Computed values

Compound	Symmetry	observed	Functional	Remark	Result
ordered SrSb0.5As2.5	Cm	-	SevenNet-l3i5 (machine-learned potential)	-	E_f -0.55 eV per atom
La3SnN	Pm-3m	a = 5.095 Å (cubic antiperovskite)	r2SCAN	-	lattice parameter along the a axis 5.111 Å; crystallographic density Dx 6.834 g/cm³; average distance from each atom to its closest neighbor 2.767 Å; N–neighbour distance averaged over the 6 closest atoms 2.555 Å
Te2P2Se	R-3m	-	PBEsol+D3	without LO-TO splitting	ω_max(Γ) 331 1/cm
Cd2Zn2SeTe3	Amm2	-	HSE06	-	theoretical bandgap 1.38 eV